Within r2SCAN with semicore states, an In atom (bonded to 6 O at 2.08 to 2.56 Å) in underdense amorphous InGaZnO4 of density 5.53 g/cm³ (quenched structure 5, no defects) (remark: such values missed their lab check, which had only other elements; a learned potential made the glass) is found to have a ¹¹⁵In NMR quadrupolar coupling parameter C_Q of -311 MHz.